Calculated properties

GFN1-xTB (tight binding) predicts that As3 Ga2 In1 [Imm2] has a min. optical phonon freq. at Γ (imag. as negative) of 37.70 cm-1.
LDA gives alpha-NiS [P63/mmc] a min. optical phonon freq. at Γ (imag. as negative) of 91.45 cm-1.
Tersoff (force field) gives B3 ZnO (-1.5% biaxial strain in the (111) plane) a min. optical phonon freq. at Γ (imag. as negative) of 669.1 cm-1.
PET-OMAD-S+D3(BJ) (machine-learned potential) predicts that Ga1 N1 has a min. optical phonon freq. at Γ (imag. as negative) of 131.1 cm-1.
MACE-MPA-0 (machine-learned potential) gives Al1 La2 O6 Sc1 [P21/c] a min. optical phonon freq. at Γ (imag. as negative) of 86.58 cm-1.
PET-MAD-S 1.6 (machine-learned potential) predicts that WTiSi2 [Pmm2] has a min. optical phonon freq. at Γ (imag. as negative) of 176.1 cm-1.
r²SCAN predicts that As1 Nb1 Si1 [P4/nmm] has a min. optical phonon freq. at Γ (imag. as negative) of 101.0 cm-1.
SevenNet-0 (machine-learned potential) gives Al2 Si2 Y1 [P-3m1] (at 4 GPa) a min. optical phonon freq. at Γ (imag. as negative) of 127.1 cm-1.
LDA predicts that Rb2Te [P63/mmc] (at 6 GPa) has a min. optical phonon freq. at Γ (imag. as negative) of 51.52 cm-1.
PET-OMat-S (machine-learned potential) predicts that Mo2 N5 Ti3 [Immm] has a min. optical phonon freq. at Γ (imag. as negative) of -82.10 cm-1.
r²SCAN gives NiAs-type AlP [P63/mmc] (+1% biaxial strain in the (0001) plane) a min. optical phonon freq. at Γ (imag. as negative) of 172.4 cm-1.
MACE-MPA-0 (machine-learned potential) gives Zr3Nb2Cr3N8 [Pm] a min. optical phonon freq. at Γ (imag. as negative) of 62.57 cm-1.